Simulation summary

crystal & space group & case & theory & EA [eV] \\
\hline
orthorhombic tristrontium diarsenide (010) & Immm & 8.9 Å slab & PBEsol & 2.94 \\
rhombohedral silver gallium ditelluride (11$\bar{2}$0) & R3m & 6.7 Å slab & rMS-RPBEl & 4.44 \\
orthorhombic GaFrP (100) & Immm & 3.9 Å slab & r2SCAN+SOC & 1.91 \\
rhombohedral Cd$_3$MgS$_2$Se$_2$ (11$\bar{2}$0) & R3m & 8.4 Å slab & HSE06 & 3.81 \\